## CoPTe (100) surface (Pca2_1), 11.6 Å film
r2SCAN meta-GGA results
ionization energy: 4.86 eV

## NaAlP2Se6, neutral antisite aluminum on the sodium sublattice in a sheet, 40-atom cell
HSE06 hybrid DFT results
ionization energy: 4.34 eV